DFT results

Crystal & Case & Theory & Remark & Result \\
\hline
NH3 adsorbed on the Mo(321) surface & - & rev-vdW-DF2 & this method missed its lab check & adsorption energy (negative values indicate binding) -1.19 eV \\
RuO4 adsorbed on amorphous SiO2 with 4.1 Si-CH3 per nm² & coverage 0.69 per nm², intact & CCSD(T)-corrected RPA+rSE//r2SCAN+rVV10 & not checked against measurements; one small patch, and a learned potential made the glass; at best metastable, as a reacted form is lower in r2SCAN+rVV10 & E_ads (negative for stable adsorption) -0.54 eV \\
SiCl4 on the Si(100)-(2×1):H surface, one H on every dimer atom & adsorbed without dissociation, 0.85/nm² & ωB97M-V//r2SCAN+rVV10 & not checked against measurements & E_ads (negative for stable adsorption) -0.40 eV \\
H2O on the fully Ge–H terminated Ge(111) surface & adsorbed without dissociation, 0.80/nm² & rev-vdW-DF2//r2SCAN+rVV10 & not checked against measurements & E_ads (negative for stable adsorption) -0.09 eV \\
adsorbed SiCl3F on the Si termination of C49-TiSi2(021) (indexed with a < c < b) & - & optB88-vdW//rev-vdW-DF2 & the same calculation in rev-vdW-DF2 missed its lab check & adsorption energy (negative values indicate binding) -0.44 eV; energy of formation from HF(g), SiH4(g), HCl(g) and H2(g) -4.21 eV \\
O2 adsorbed on Ru(0001) & - & RPBE//rev-vdW-DF2 & the same calculation in rev-vdW-DF2 missed its lab check; some starts fell apart, so it may be short-lived & adsorption energy (negative values indicate binding) -0.36 eV; formation energy (reference species: H2O(g), H2(g)) 4.36 eV \\
N2 adsorbed on the Ir(111) surface & - & rev-vdW-DF2 & this method missed its lab check & adsorption energy (negative values indicate binding) -0.62 eV; formation energy (reference species: NH3(g), H2(g)) 1.06 eV \\
AlMe2Cl adsorbed on the bare Ta(110) surface & adsorbed without dissociation, 0.81/nm² & rev-vdW-DF2 & the same calculation in r2SCAN+rVV10 missed its lab check; counts from the monomer, though the vapour can be largely dimers; at best metastable, as a reacted form is lower in r2SCAN+rVV10 & E_ads (negative for stable adsorption) -2.00 eV \\
Al(CH3)3 on CH3-covered, Al-terminated θ-CuAl2(001) (CH3 coverage 4.1 nm⁻²) & supercell area of 1.46 nm² & r2SCAN+rVV10//rev-vdW-DF2 & the same calculation in rev-vdW-DF2 missed its lab check on clean surfaces; the surface itself rearranges & adsorption energy (negative values indicate binding) -1.19 eV; adsorption energy difference from the bare surface (positive if weaker) -0.05 eV \\
clean TiC(100) with adsorbed HfCl4 & adsorbed without dissociation, 0.82/nm² & vdW-DF2 & the same calculation in r2SCAN+rVV10 missed its lab check & E_ads (negative for stable adsorption) -1.96 eV \\
Sn(NMe2)4 adsorbed on β-Si3N4(0001) with 6.0 OH and 6.0 NH per nm² & adsorbed without dissociation, 0.67/nm² & HSE06-D3//r2SCAN+rVV10 & not checked against measurements; the surface is metastable, as it has a lower form & E_ads (negative for stable adsorption) -1.32 eV \\
CH2CCHCCH adsorbed on the Ni/Si-terminated NiSi(111) surface & - & RPBE//rev-vdW-DF2 & the same calculation in rev-vdW-DF2 missed its lab check & adsorption energy (negative values indicate binding) -3.11 eV; formation energy (reference species: CH4(g), H2(g)) 6.54 eV \\
adsorbed MoF6 on hydroxylated alpha-Al2O3(0001), 15.3 bridging OH/nm² & adsorbed without dissociation, 0.73/nm² & rev-vdW-DF2//r2SCAN+rVV10 & not checked against measurements; a bond of the surface opens & E_ads (negative for stable adsorption) -0.63 eV \\
SiH4 on the 0.5 ML threefold-O (2×1) precovered W(110) surface & adsorbed without dissociation, 0.88/nm² & rev-vdW-DF2 & not checked against measurements; at best metastable, as a reacted form is lower in r2SCAN+rVV10 & E_ads (negative for stable adsorption) -0.34 eV \\
Ru(EtCp)2 adsorbed on Co(0001), with a full layer of H in fcc hollows & adsorbed without dissociation, 1.19/nm² & r2SCAN+rVV10 & not checked against measurements; a dense layer's value rather than a lone molecule's & E_ads (negative for stable adsorption) -0.97 eV \\
Hf(NEt2)4 adsorbed on 4H-SiC(0001), with one OH on each top Si atom & coverage 0.56 per nm², intact & ωB97M-V//r2SCAN+rVV10 & not checked against measurements; an idealized termination & E_ads (negative for stable adsorption) -1.04 eV \\
Al(CH3)2Cl adsorbed on Cu(111) & - & RPBE//rev-vdW-DF2 & the same calculation in rev-vdW-DF2 missed its lab check & adsorption energy (negative values indicate binding) 0.00 eV; formation energy taking Al(s), CH4(g), HCl(g) and H2(g) as the reference states 0.25 eV \\
EtSH adsorbed on hydroxylated monoclinic HfO2(-111), with 2.3 terminal OH, 2.3 bridging OH and 2.3 H2O per nm² & adsorbed without dissociation, 0.76/nm² & rev-vdW-DF2//r2SCAN+rVV10 & not checked against measurements & E_ads (negative for stable adsorption) -0.79 eV \\
AlMe2Cl adsorbed on bare GaN(10-10) & coverage 1.01 per nm², intact & RPA+rSE@PBEsol//r2SCAN+rVV10 & not checked against measurements; counts from the monomer, though the vapour can be largely dimers; at best metastable, as a reacted form is lower in r2SCAN+rVV10 & E_ads (negative for stable adsorption) -2.79 eV \\
AsH3 adsorbed on the hydroxylated monoclinic ZrO2 (-111) surface (4.5 bridging OH/nm²) & adsorbed without dissociation, 0.75/nm² & r2SCAN+rVV10 & not checked against measurements & E_ads (negative for stable adsorption) -0.53 eV \\
phenol adsorbed on Si0.5Ge0.5(100)-(2×1), with one H on each dimer atom & adsorbed without dissociation, 0.82/nm² & r2SCAN+rVV10 & not checked against measurements; one random arrangement of the alloy & E_ads (negative for stable adsorption) -0.36 eV \\
AlCl3 on H-terminated diamond(100)-(2×1), one H per dimer atom & adsorbed without dissociation, 0.99/nm² & r2SCAN+rVV10 & not checked against measurements; counts from the monomer, though the vapour can be largely dimers & E_ads (negative for stable adsorption) -0.47 eV \\
NO adsorbed on Si-terminated CoSi2(111) & - & optB88-vdW//rev-vdW-DF2 & the same calculation in rev-vdW-DF2 missed its lab check & adsorption energy (negative values indicate binding) -1.73 eV; formation energy E_f with respect to gaseous NH3, H2O and H2 2.37 eV \\
acetylacetone (enol) adsorbed on bare anatase TiO2(101) & adsorbed without dissociation, 0.86/nm² & RPA@PBEsol//r2SCAN+rVV10 & - & E_ads (negative for stable adsorption) -1.09 eV \\